gaseous AsCl2, name: arsenic dichloride
functional: G0W0@ωB97X-D3(BJ)//ωB97X-D3(BJ)
remark: not checked against measurements
binding energy of occupied level 1 (counted from the highest, with levels of like energy grouped): 8.9 eV
binding energy of occupied level 2 (counted from the highest, with levels of like energy grouped): 11.4 eV
binding energy of occupied level 3 (counted from the highest, with levels of like energy grouped): 11.8 eV
binding energy of occupied level 4 (counted from the highest, with levels of like energy grouped): 12.4 eV
binding energy of occupied level 5 (counted from the highest, with levels of like energy grouped): 12.8 eV
binding energy of occupied level 6 (counted from the highest, with levels of like energy grouped): 13.5 eV

gaseous SiBr(NMe2), name: bromo(dimethylamido)silicon
functional: G0W0@ωB97X-D3(BJ)//ωB97X-D3(BJ)
binding energy of occupied level 1 (counted from the highest, with levels of like energy grouped): 9.1 eV
binding energy of occupied level 2 (counted from the highest, with levels of like energy grouped): 9.7 eV
binding energy of occupied level 3 (counted from the highest, with levels of like energy grouped): 10.6 eV
binding energy of occupied level 4 (counted from the highest, with levels of like energy grouped): 11.0 eV
binding energy of occupied level 5 (counted from the highest, with levels of like energy grouped): 12.6 eV
binding energy of occupied level 6 (counted from the highest, with levels of like energy grouped): 13.8 eV

gaseous CF3SH, name: trifluoromethanethiol
functional: G0W0@ωB97X-D3(BJ)//ωB97X-D3(BJ)
binding energy of occupied level 1 (counted from the highest, with levels of like energy grouped): 11.0 eV
binding energy of occupied level 2 (counted from the highest, with levels of like energy grouped): 13.6 eV
binding energy of occupied level 3 (counted from the highest, with levels of like energy grouped): 15.1 eV
binding energy of occupied level 4 (counted from the highest, with levels of like energy grouped): 15.6 eV
binding energy of occupied level 5 (counted from the highest, with levels of like energy grouped): 16.2 eV
binding energy of occupied level 6 (counted from the highest, with levels of like energy grouped): 16.4 eV

gaseous MnCp(CO)(NCMe), name: (acetonitrile)(carbonyl)(cyclopentadienyl)manganese
functional: G0W0@ωB97X-D3(BJ)//ωB97X-D3(BJ)
remark: not checked against measurements; a ground state's spin is unsure
binding energy of occupied level 1 (counted from the highest, with levels of like energy grouped): 5.8 eV
binding energy of occupied level 2 (counted from the highest, with levels of like energy grouped): 6.3 eV
binding energy of occupied level 3 (counted from the highest, with levels of like energy grouped): 7.1 eV
binding energy of occupied level 4 (counted from the highest, with levels of like energy grouped): 7.4 eV
binding energy of occupied level 5 (counted from the highest, with levels of like energy grouped): 8.5 eV
binding energy of occupied level 6 (counted from the highest, with levels of like energy grouped): 8.6 eV

gaseous Mo(NtBu)2(OH), name: bis(tert-butylimido)(hydroxo)molybdenum
functional: G0W0@ωB97X-D3(BJ)//ωB97X-D3(BJ)
remark: not checked against measurements
binding energy of occupied level 1 (counted from the highest, with levels of like energy grouped): 7.7 eV
binding energy of occupied level 2 (counted from the highest, with levels of like energy grouped): 8.7 eV
binding energy of occupied level 3 (counted from the highest, with levels of like energy grouped): 9.2 eV
binding energy of occupied level 4 (counted from the highest, with levels of like energy grouped): 9.6 eV
binding energy of occupied level 5 (counted from the highest, with levels of like energy grouped): 10.1 eV
binding energy of occupied level 6 (counted from the highest, with levels of like energy grouped): 10.3 eV

gaseous SnCp2, name: bis(cyclopentadienyl)tin
functional: G0W0@ωB97X-D3(BJ)//ωB97X-D3(BJ)
binding energy of occupied level 1 (counted from the highest, with levels of like energy grouped): 8.0 eV

gaseous ScCl3(PH3), name: trichloro(phosphine)scandium
functional: G0W0@ωB97X-D3(BJ)//ωB97X-D3(BJ)
remark: not checked against measurements
binding energy of occupied level 1 (counted from the highest, with levels of like energy grouped): 11.3 eV
binding energy of occupied level 2 (counted from the highest, with levels of like energy grouped): 11.7 eV
binding energy of occupied level 3 (counted from the highest, with levels of like energy grouped): 12.3 eV
binding energy of occupied level 4 (counted from the highest, with levels of like energy grouped): 12.5 eV
binding energy of occupied level 5 (counted from the highest, with levels of like energy grouped): 13.2 eV
binding energy of occupied level 6 (counted from the highest, with levels of like energy grouped): 15.7 eV

gaseous SnH3Et, name: ethyltrihydridotin
functional: G0W0@ωB97X-D3(BJ)//ωB97X-D3(BJ)
binding energy of occupied level 1 (counted from the highest, with levels of like energy grouped): 10.3 eV

gaseous Ga(OAc)3, name: tris(acetato)gallium
functional: G0W0@ωB97X-D3(BJ)//ωB97X-D3(BJ)
binding energy of occupied level 1 (counted from the highest, with levels of like energy grouped): 11.0 eV

gaseous MoBr2(CO), name: dibromo(carbonyl)molybdenum
functional: G0W0@ωB97X-D3(BJ)//ωB97X-D3(BJ)
remark: not checked against measurements
binding energy of occupied level 1 (counted from the highest, with levels of like energy grouped): 8.5 eV
binding energy of occupied level 2 (counted from the highest, with levels of like energy grouped): 8.7 eV
binding energy of occupied level 3 (counted from the highest, with levels of like energy grouped): 9.6 eV
binding energy of occupied level 4 (counted from the highest, with levels of like energy grouped): 10.2 eV
binding energy of occupied level 5 (counted from the highest, with levels of like energy grouped): 10.6 eV
binding energy of occupied level 6 (counted from the highest, with levels of like energy grouped): 10.9 eV

gaseous ReO2Cl, name: chlorodioxorhenium
functional: G0W0@ωB97X-D3(BJ)//ωB97X-D3(BJ)
remark: not checked against measurements
binding energy of occupied level 1 (counted from the highest, with levels of like energy grouped): 9.7 eV
binding energy of occupied level 2 (counted from the highest, with levels of like energy grouped): 12.6 eV
binding energy of occupied level 3 (counted from the highest, with levels of like energy grouped): 13.2 eV
binding energy of occupied level 4 (counted from the highest, with levels of like energy grouped): 13.3 eV
binding energy of occupied level 5 (counted from the highest, with levels of like energy grouped): 14.3 eV
binding energy of occupied level 6 (counted from the highest, with levels of like energy grouped): 14.7 eV

gaseous SnH3(NEt2), name: (diethylamido)trihydridotin
functional: G0W0@ωB97X-D3(BJ)//ωB97X-D3(BJ)
binding energy of occupied level 1 (counted from the highest, with levels of like energy grouped): 8.2 eV